DFT results

compound	theory	remark	result
GaAs/In0.0625Al0.75Ga0.1875As0.9375Sb0.0625 heterostructure (substrate: GaAs(001))	HSE06+SOC	-	conduction band offset of In0.0625Al0.75Ga0.1875As0.9375Sb0.0625 with respect to GaAs 0.187 eV; valence band offset of GaAs with respect to In0.0625Al0.75Ga0.1875As0.9375Sb0.0625 0.262 eV; computed Eg(GaAs) 1.30 eV; computed Eg(In0.0625Al0.75Ga0.1875As0.9375Sb0.0625) 1.75 eV
CdMgS (31.25% Cd)/In0.1875Al0.25Ga0.5625As heterostructure (substrate: Ge(110))	HSE06+SOC	this method failed a lab check: barrier for electrons	conduction band offset of In0.1875Al0.25Ga0.5625As with respect to Cd0.3125Mg0.6875S 0.0375 eV
InGaAs (50% In)/In0.625Al0.25Ga0.125As0.8125P0.1875 heterostructure (substrate: InP(001))	HSE06+SOC	-	conduction band offset of In0.625Al0.25Ga0.125As0.8125P0.1875 with respect to In0.5Ga0.5As 0.262 eV; valence band offset of In0.5Ga0.5As with respect to In0.625Al0.25Ga0.125As0.8125P0.1875 0.186 eV; computed Eg(In0.5Ga0.5As) 0.652 eV; computed Eg(In0.625Al0.25Ga0.125As0.8125P0.1875) 1.10 eV
MgSe/CdSe on CdS0.375Se0.625(001)	HSE06+SOC	-	conduction band offset of CdSe with respect to MgSe -1.28 eV; valence band offset of MgSe with respect to CdSe -0.804 eV; computed Eg(MgSe) 3.44 eV; computed Eg(CdSe) 1.36 eV
InAsP (31.25% P)/GaAsSb (75% Sb) heterostructure (substrate: InP(001))	HSE06+SOC	-	conduction band offset of GaAs0.25Sb0.75 with respect to InAs0.6875P0.3125 0.638 eV; valence band offset of InAs0.6875P0.3125 with respect to GaAs0.25Sb0.75 -0.634 eV; computed Eg(InAs0.6875P0.3125) 0.631 eV; computed Eg(GaAs0.25Sb0.75) 0.634 eV
AlGaSb (25% Al)/GaSb heterostructure (substrate: GaSb(001))	HSE06+SOC	-	conduction band offset of GaSb with respect to Al0.25Ga0.75Sb -0.178 eV; valence band offset of Al0.25Ga0.75Sb with respect to GaSb -0.113 eV; computed Eg(Al0.25Ga0.75Sb) 0.880 eV; computed Eg(GaSb) 0.589 eV
AlGaAs (18.75% Al)/In0.125Ga0.875As0.75P0.25 heterostructure (substrate: GaAs(001))	HSE06+SOC	-	conduction band offset of In0.125Ga0.875As0.75P0.25 with respect to Al0.1875Ga0.8125As -0.132 eV; valence band offset of Al0.1875Ga0.8125As with respect to In0.125Ga0.875As0.75P0.25 -0.0251 eV; computed Eg(Al0.1875Ga0.8125As) 1.53 eV; computed Eg(In0.125Ga0.875As0.75P0.25) 1.38 eV
InGaAs (56.25% In)/In0.5625Al0.1875Ga0.25As heterostructure (substrate: InP(001))	HSE06+SOC	-	conduction band offset of In0.5625Al0.1875Ga0.25As with respect to In0.5625Ga0.4375As 0.180 eV; valence band offset of In0.5625Ga0.4375As with respect to In0.5625Al0.1875Ga0.25As 0.101 eV; computed Eg(In0.5625Ga0.4375As) 0.601 eV; computed Eg(In0.5625Al0.1875Ga0.25As) 0.882 eV
In0.5625Al0.1875Ga0.25Sb/InSb heterostructure (substrate: InSb(001))	HSE06+SOC	-	conduction band offset of InSb with respect to In0.5625Al0.1875Ga0.25Sb -0.0948 eV; valence band offset of In0.5625Al0.1875Ga0.25Sb with respect to InSb 0.0358 eV; computed Eg(In0.5625Al0.1875Ga0.25Sb) 0.136 eV; computed Eg(InSb) 0.0771 eV
β-Al0.75In0.25GaO3/β-Al0.5In0.5GaO3 heterostructure (substrate: β-Al0.75In0.25GaO3(010))	a dielectric-dependent hybrid+SOC	-	conduction band offset of β-Al0.5In0.5GaO3 with respect to β-Al0.75In0.25GaO3 -0.636 eV; computed Eg(β-Al0.75In0.25GaO3) 5.55 eV; computed Eg(β-Al0.5In0.5GaO3) 4.70 eV
β-(In0.25Ga0.75)2O3/β-Ga2O3 heterostructure (substrate: β-Al0.5In0.5GaO3(001))	a dielectric-dependent hybrid+SOC	-	conduction band offset of β-Ga2O3 with respect to β-(In0.25Ga0.75)2O3 0.196 eV; computed Eg(β-(In0.25Ga0.75)2O3) 4.52 eV; computed Eg(β-Ga2O3) 4.70 eV
Al0.25Ga0.75As0.5625P0.375Sb0.0625/In0.125Al0.6875Ga0.1875P heterostructure (substrate: GaAs(001))	HSE06+SOC	-	conduction band offset of In0.125Al0.6875Ga0.1875P with respect to Al0.25Ga0.75As0.5625P0.375Sb0.0625 -0.448 eV; valence band offset of Al0.25Ga0.75As0.5625P0.375Sb0.0625 with respect to In0.125Al0.6875Ga0.1875P 0.613 eV; computed Eg(Al0.25Ga0.75As0.5625P0.375Sb0.0625) 1.76 eV; computed Eg(In0.125Al0.6875Ga0.1875P) 1.93 eV